Computed values

| Formula | Case | Theory | Result |
|---|---|---|---|
| the third transition state in the aqueous cleavage of the Si-O bond of SiF3-OSi(OSiH3)3 (a cluster model of SiO2) by water | 3 further explicit waters, in pure water, associative path; at this point: H transfer | ωB97M-V/SMD//B3LYP-D4 | Si-O Wiberg bond order (bond to the leaving group) 0.42; charge of the central Si in Knizia's intrinsic atomic orbital scheme 2.01 e; leaving O atom charge (IAO) -0.91 e |
| second transition state in the aqueous cleavage of the Si-O bond of Si(OSiH3)2(CH3)-OSiH3 (a cluster model of a low-k organosilicate) by acid hydrolysis with H3O⁺ | 3 further explicit waters, etchant at 1 mol/L, associative path; at this point: Si-O breaks | ωB97M-V/SMD//B3LYP-D4 | Si-O Wiberg bond order (bond to the leaving group) 0.23; charge of the central Si in Knizia's intrinsic atomic orbital scheme 1.80 e; leaving O atom charge (IAO) -0.85 e |
| third transition state in the aqueous cleavage of the Si-O bond of Si(OH)3-OSi(OH)3 (a cluster model of SiO2) by water (helped by NH4⁺) | 3 further explicit waters, etchant at 1 mol/L, associative path; at this point: H transfer | ωB97M-V/SMD//B3LYP-D4 | Si-O Wiberg bond order (bond to the leaving group) 0.40; charge of the central Si in Knizia's intrinsic atomic orbital scheme 1.88 e; leaving O atom charge (IAO) -0.93 e |
| the third transition state in the aqueous cleavage of the Si-O bond of Si(OH)F2-OSiH3 (a cluster model of SiO2) by water (helped by HF) | 3 further explicit waters, etchant at 1 mol/L, associative path; at this point: H transfer | ωB97M-V/SMD//B3LYP-D4 | Si-O Wiberg bond order (bond to the leaving group) 0.44; charge of the central Si in Knizia's intrinsic atomic orbital scheme 1.97 e; leaving O atom charge (IAO) -0.91 e |
| TS2 (Si–O bond cleavage, SiO2 model cluster Si(OSiH3)2(OH)-OSiH3, aqueous F⁻ etchant) | 3 further explicit waters, etchant at 1 mol/L, associative path; at this point: Si-O breaks | ωB97M-V/SMD//B3LYP-D4 | Si-O Wiberg bond order (bond to the leaving group) 0.19; charge of the central Si in Knizia's intrinsic atomic orbital scheme 1.95 e; leaving O atom charge (IAO) -1.03 e |
| the intermediate in the aqueous cleavage of the Si-O bond of Si(C3H7)(OH)2-OSiH3 (a cluster model of a low-k film or a silane's monolayer) by F⁻ | 3 further explicit waters, etchant at 1 mol/L, associative path; at this point: adduct | ωB97M-V/SMD//B3LYP-D4 | Si-O Wiberg bond order (bond to the leaving group) 0.57; charge of the central Si in Knizia's intrinsic atomic orbital scheme 1.79 e; leaving O atom charge (IAO) -1.04 e; Si-F Wiberg bond order (new bond) 0.39 |
| the third intermediate in the aqueous cleavage of the Si-O bond of Si(OH)3-OSi(OH)3 (a cluster model of SiO2) by water (helped by NH4⁺) | 3 further explicit waters, etchant at 1 mol/L, associative path; at this point: adduct | ωB97M-V/SMD//B3LYP-D4 | Si-O Wiberg bond order (bond to the leaving group) 0.28; charge of the central Si in Knizia's intrinsic atomic orbital scheme 1.89 e; leaving O atom charge (IAO) -0.85 e |
| the first intermediate in the aqueous cleavage of the Si-O bond of Si(OH)3-OPO(OH)2 (a cluster model of phosphosilicate glass) by water | 3 further explicit waters, in pure water, associative path; at this point: adduct | ωB97M-V/SMD//B3LYP-D4 | Si-O Wiberg bond order (bond to the leaving group) 0.54; charge of the central Si in Knizia's intrinsic atomic orbital scheme 1.89 e; leaving O atom charge (IAO) -0.98 e |
| transition state in the aqueous cleavage of the Si-O bond of Si(CH3)3-OSiH3 (a cluster model of a low-k organosilicate) by HF with H3PO4 | 3 further explicit waters, etchant at 1 mol/L, its parts already together, direct path with no adduct; at this point: Si-F forms, Si-O breaks and 4 H transfers | ωB97M-V/SMD//B3LYP-D4 | Si-O Wiberg bond order (bond to the leaving group) 0.43; charge of the central Si in Knizia's intrinsic atomic orbital scheme 1.53 e; leaving O atom charge (IAO) -0.96 e; Wiberg bond index of the forming Si–F bond 0.30 |
| the third transition state in the aqueous cleavage of the Si-O bond of Si(OSiH3)2(OH)-OSiH3 (a cluster model of SiO2) by NH2O⁻ | 3 further explicit waters, etchant at 1 mol/L, associative path; at this point: Si-O breaks and H transfer | ωB97M-V/SMD//B3LYP-D4 | Si-O Wiberg bond order (bond to the leaving group) 0.56; charge of the central Si in Knizia's intrinsic atomic orbital scheme 1.78 e; leaving O atom charge (IAO) -1.02 e |
| second intermediate in the aqueous cleavage of the Si-O bond of Si(OSiH3)2F-OSiH3 (a cluster model of SiO2) by HF with acetic acid | 3 further explicit waters, etchant at 1 mol/L, its parts already together, associative path; at this point: adduct | ωB97M-V/SMD//B3LYP-D4 | Si-O Wiberg bond order (bond to the leaving group) 0.39; charge of the central Si in Knizia's intrinsic atomic orbital scheme 1.97 e; leaving O atom charge (IAO) -0.85 e |
| the first intermediate in the aqueous cleavage of the Si-O bond of Si(OH)F2-OSiH3 (a cluster model of SiO2) by HF with acetic acid | 3 further explicit waters, etchant at 1 mol/L, its parts already together, associative path; at this point: adduct | ωB97M-V/SMD//B3LYP-D4 | Si-O Wiberg bond order (bond to the leaving group) 0.67; charge of the central Si in Knizia's intrinsic atomic orbital scheme 2.00 e; leaving O atom charge (IAO) -1.01 e |
| the first transition state in the aqueous cleavage of the Si-O bond of Si(OSiH3)(OH)2-OSiH3 (a cluster model of SiO2) by HF with HCl | 3 further explicit waters, etchant at 1 mol/L, its parts already together, associative path; at this point: Si-F forms and 3 H transfers | ωB97M-V/SMD//B3LYP-D4 | Si-O Wiberg bond order (bond to the leaving group) 0.75; charge of the central Si in Knizia's intrinsic atomic orbital scheme 1.93 e; leaving O atom charge (IAO) -1.01 e; Wiberg bond index of the forming Si–F bond 0.17 |
| the first transition state in the aqueous cleavage of the Si-O bond of Si(OSiH3)3-OSiH3 (a cluster model of SiO2) by H3PO4 | 3 further explicit waters, etchant at 1 mol/L, associative path; at this point: Si-O forms | ωB97M-V/SMD//B3LYP-D4 | Si-O Wiberg bond order (bond to the leaving group) 0.68; charge of the central Si in Knizia's intrinsic atomic orbital scheme 1.87 e; leaving O atom charge (IAO) -0.99 e; Wiberg bond index of the forming Si–O bond 0.27 |
| the intermediate in the aqueous cleavage of the Si-O bond of Si(OH)-O at a bridgehead of the cage Si(OSiH2O)3SiH (a cluster model of SiO2) by F⁻ | 3 further explicit waters, etchant at 1 mol/L, associative path; at this point: adduct | ωB97M-V/SMD//B3LYP-D4 | Si-O Wiberg bond order (bond to the leaving group) 0.51; charge of the central Si in Knizia's intrinsic atomic orbital scheme 1.90 e; leaving O atom charge (IAO) -1.01 e; Si-F Wiberg bond order (new bond) 0.49 |
| second transition state in the aqueous cleavage of the Si-O bond of Si(OH)3-OSi(OH)3 (a cluster model of SiO2) by HF with H3PO4 | 3 further explicit waters, etchant at 1 mol/L, its parts already together, associative path; at this point: H transfer | ωB97M-V/SMD//B3LYP-D4 | Si-O Wiberg bond order (bond to the leaving group) 0.42; charge of the central Si in Knizia's intrinsic atomic orbital scheme 1.93 e; leaving O atom charge (IAO) -0.91 e |
| TS2 (Si–O hydrolysis by H2O, SiO2 model cluster Si(OH)3-OSiH3, aqueous phase) | 3 further explicit waters, in pure water, associative path; at this point: 2 H transfers | ωB97M-V/SMD//B3LYP-D4 | Si-O Wiberg bond order (bond to the leaving group) 0.56; charge of the central Si in Knizia's intrinsic atomic orbital scheme 1.86 e; leaving O atom charge (IAO) -1.04 e |
| the first transition state in the aqueous cleavage of the Si-O bond of Si(OH)-O at a bridgehead of the cage Si(OSiH2O)3SiH (a cluster model of SiO2) by F⁻ | 3 further explicit waters, etchant at 1 mol/L, associative path; at this point: Si-F forms | ωB97M-V/SMD//B3LYP-D4 | Si-O Wiberg bond order (bond to the leaving group) 0.64; charge of the central Si in Knizia's intrinsic atomic orbital scheme 1.91 e; leaving O atom charge (IAO) -1.02 e; Wiberg bond index of the forming Si–F bond 0.17 |
| second transition state in the aqueous cleavage of the Si-O bond of SiF3-OGe(OH)3 (a cluster model of SiGe's oxide) by HF with H3O⁺ | 3 further explicit waters, etchant at 1 mol/L, its parts already together, associative path; at this point: Si-O forms | ωB97M-V/SMD//B3LYP-D4 | Si-O Wiberg bond order (bond to the leaving group) 0.59; charge of the central Si in Knizia's intrinsic atomic orbital scheme 2.04 e; leaving O atom charge (IAO) -0.93 e; Wiberg bond index of the forming Si–O bond 0.07 |
| the third transition state in the aqueous cleavage of the Si-O bond of Si(OH)3-OHf(OH)3 (a cluster model of a silicate of Hf) by HF with H3O⁺ | 3 further explicit waters, etchant at 1 mol/L, its parts already together, associative path; at this point: Si-O breaks | ωB97M-V/SMD//B3LYP-D4 | Si-O Wiberg bond order (bond to the leaving group) 0.20; charge of the central Si in Knizia's intrinsic atomic orbital scheme 1.96 e; leaving O atom charge (IAO) -0.82 e |
| first transition state in the aqueous cleavage of the Si-O bond of Si(OSiH3)2(CH3)-OSiH3 (a cluster model of a low-k organosilicate) by HF | 3 further explicit waters, etchant at 1 mol/L, associative path; at this point: Si-F forms and 2 H transfers | ωB97M-V/SMD//B3LYP-D4 | Si-O Wiberg bond order (bond to the leaving group) 0.64; charge of the central Si in Knizia's intrinsic atomic orbital scheme 1.78 e; leaving O atom charge (IAO) -0.99 e; Wiberg bond index of the forming Si–F bond 0.36 |
| first transition state in the aqueous cleavage of the Si-O bond of Si(OPO(OH)2)(OSiH3)2-OSiH3 (a cluster model of SiO2) by water | 3 further explicit waters, in pure water, associative path; at this point: Si-O forms | ωB97M-V/SMD//B3LYP-D4 | Si-O Wiberg bond order (bond to the leaving group) 0.60; charge of the central Si in Knizia's intrinsic atomic orbital scheme 1.89 e; leaving O atom charge (IAO) -1.00 e; Wiberg bond index of the forming Si–O bond 0.28 |
| reaction intermediate for cleavage of the Si–O bond in Si(OSiH3)2Cl-OSiH3 (SiO2 cluster model) by H3PO4 in aqueous solution | 3 further explicit waters, etchant at 1 mol/L, associative path; at this point: adduct | ωB97M-V/SMD//B3LYP-D4 | Si-O Wiberg bond order (bond to the leaving group) 0.69; charge of the central Si in Knizia's intrinsic atomic orbital scheme 1.81 e; leaving O atom charge (IAO) -0.99 e |
| first intermediate in the aqueous cleavage of the Si-O bond of Si(OSiH3)2F-OSiH3 (a cluster model of SiO2) by water (helped by NH4⁺) | 3 further explicit waters, etchant at 1 mol/L, associative path; at this point: adduct | ωB97M-V/SMD//B3LYP-D4 | Si-O Wiberg bond order (bond to the leaving group) 0.70; charge of the central Si in Knizia's intrinsic atomic orbital scheme 1.91 e; leaving O atom charge (IAO) -1.02 e |